- Y<sub>2</sub>BiO<sub>2</sub> (101) grown on Ti<sub>3</sub>Se<sub>4</sub> (10-10): r2SCAN+rVV10 minimum distance across the interface d<sub>min</sub> 1.93 Å, CPD -0.951 eV
- Fd-3m SrPd2(110) on F-43m SiC(110): r2SCAN+rVV10 minimum distance across the interface d<sub>min</sub> 2.26 Å, interfacial dipole energy -1.43 eV